DFT results

At the hybrid DFT (HSE06) level, CeNiNpO6 (P-31c, No. 163) shows a calculated smallest valence-to-conduction band separation at the same k-point of 3.00 eV. At the hybrid DFT (HSE06) level, BaO6VW (C2, No. 5) shows a calculated smallest valence-to-conduction band separation at the same k-point of 2.94 eV and a bandgap calculated with spin–orbit coupling (SOC) of 2.79 eV. According to hybrid DFT (HSE06), Cs2RbCmF6 (Fm-3m, No. 225) has a calculated smallest valence-to-conduction band separation at the same k-point of 5.52 eV and a bandgap calculated with spin–orbit coupling (SOC) of 4.74 eV. At the hybrid DFT (HSE06) level, Br6CaCsTb (P-31c, No. 163) (remark: 4f levels left out) shows a calculated smallest valence-to-conduction band separation at the same k-point of 5.96 eV.